First-principles data

amorphous InGaZnO4 with a low mass density of 5.24 g cm⁻³, O atom (bonded to 1 In, 2 Ga and 1 Zn at 1.91 to 2.21 Å), pristine, quenched model 1
functional: r2SCAN with semicore states
remark: such values missed their lab check; a learned potential made the glass
quadrupole coupling C_Q of ¹⁷O: 3.90 MHz